{"formula": "tetragonal C5H12Se4", "sg": "I-4, tetragonal", "xc": "hybrid DFT (HSE06)", "remark": "doubtful: it includes the strain energy of another functional's geometry", "formation energy [eV per atom]": -0.05}
{"formula": "rhombohedral Sr2PtAl", "sg": "R3m, rhombohedral", "xc": "r2SCAN+rVV10", "density of states within about 0.2 eV of the Fermi level [states/eV per atom]": 0.795, "mean Fermi velocity [10⁵ m/s]": 4.318}
{"formula": "trigonal H2Mn2O3", "sg": "P-3m1, trigonal", "xc": "r2SCAN+rVV10", "remark": "not the ground state", "largest spin moment on one atom [μB]": 4.548}
{"formula": "monoclinic Li2CdSiS2Se2", "sg": "Pc, monoclinic", "xc": "DFT-LDA", "electron effective mass [electron masses]": 0.21}